Calculations on BaIr2O5 in P-1 with r²SCAN (remark: the magnetic order is undecided) yield a maximum on-site magnetic moment of 0.29 μ_B, a μ_0M_s of 0.00 T, an absolute DOS spin polarization at EF of 0.00 % and a magnetic energy difference ΔE = E_other − EFM (lowest-energy other order) of -3 meV per magnetic atom.

Calculations on Zr2Te3F2 in P-6m2 with r2SCAN+rVV10 yield a magnetic moment of 0.00 μB per atom.

Experimentally, Ga2Se (phase not stated) has a density of 5.02 g/cm³. With r2SCAN+rVV10, we obtain for Ga2Se (gallium(I) selenide) in Pc a density of 5.21 g/cm³, a ΔE vs. competing phases of 61 meV/atom, an E_coh per atom of 3.31 eV per atom and a N(EF) of 0.10 per eV per atom.

With r2SCAN+rVV10, we obtain for MgZrSe3 in Fddd a theoretical smallest valence-to-conduction band separation at the same k-point of 1.11 eV.

With r2SCAN+rVV10, we obtain for TaNb2Te5 in C2/m a density of 8.01 g/cm³, a ΔE vs. competing phases of 34 meV/atom, an E_coh per atom of 4.78 eV per atom and a N(EF) of 0.55 per eV per atom.

With r2SCAN+U+rVV10, we obtain for Fe3TeI5 in Cm a heat of formation of -0.24 eV per atom.

Calculations on CsMgMnSb2 in P42/mmc with r²SCAN yield a theoretical band gap Eg of 0.00 eV.

With r2SCAN+U, we obtain for La5Cr5O14 in C2/c a maximum on-site magnetic moment of 2.65 μ_B, a μ_0M_s of 0.00 T and a magnetic energy difference ΔE = E_other − EFM (lowest-energy other order) of -144 meV per magnetic atom.